Simulation summary

Compound & Symmetry & System & Method & Strain normal to the shear plane at 1.4% shear strain [%] & Strain normal to the shear plane at 3.5% shear strain [%] & Strain normal to the shear plane at 7% shear strain [%] & Strain normal to the shear plane at 10.5% shear strain [%] & Strain normal to the shear plane at 14% shear strain [%] & Strain normal to the shear plane at 17.5% shear strain [%] \\
\hline
tantalum trialuminide (TaAl$_{3}$) & I4/mmm & D0₂₂, ideal shear in the (001)[110] system, relaxed (other stresses zero) & DFT (r2SCAN) & 0.0 & 0.1 & 0.4 & 1.0 & 1.7 & 2.6 \\